Calculated properties

ZrVC2 (P4/mmm) by PBEsol -> density 6.365 g/cc, mean NN distance 2.190 Å, a-axis length 3.146 Å, c 4.379 Å, avg. NN distance at the Zr site (6 neighbors) 2.213 Å
AgRh<sub>3</sub> (Pm-3m) by PBEsol (remark: doubtful) -> net magnetization 0.11 μB per atom
MoSiAs (P4/nmm) by PBEsol -> bulk modulus B<sub>0</sub> 178 GPa
AlB2-type ScB<sub>2</sub>, at p = 1.5 GPa by RPBE -> DOS near E<sub>F</sub> (about ±0.2 eV) 0.300 states/eV per atom, Fermi velocity averaged over the Fermi surface 6.068 10⁵ m/s